C14 TiZn2(10-10) surface, 8.6 Å film by HSE06 => density of states within about 0.2 eV of the Fermi energy 0.353 states/eV per atom, spin polarization around the Fermi energy 9.85 %, maximum spin magnetic moment on a single atom 1.233 μB
Au5CuBi4 (I4) by LDA => density of states within about 0.2 eV of the Fermi energy 0.432 states/eV per atom
Ag5Se (P-62m), (10-10) surface, 4.4 Å film by rMS-RPBEl => density of states within about 0.2 eV of the Fermi energy 0.400 states/eV per atom
YbCr2Si2 (I4/mmm) by LDA (remark: 4f moments left out) => density of states within about 0.2 eV of the Fermi energy 1.039 states/eV per atom, spin polarization around the Fermi energy 10.92 %, maximum spin magnetic moment on a single atom 0.089 μB
CoPt3Cu2 (Pmm2) by HSE06 => density of states within about 0.2 eV of the Fermi energy 0.369 states/eV per atom, spin polarization around the Fermi energy -13.59 %, maximum spin magnetic moment on a single atom 2.427 μB
LaRh2Si2N(100) surface (I4/mmm), 6.0 Å film by WC => density of states within about 0.2 eV of the Fermi energy 0.589 states/eV per atom
tantalum diboride (TaB2) (I41/amd), (100) face, 6.4 Å film by HISS => density of states within about 0.2 eV of the Fermi energy 0.105 states/eV per atom
Nb2Sn(001) surface (I4/mmm), 4.5 Å film by HISS => density of states within about 0.2 eV of the Fermi energy 0.963 states/eV per atom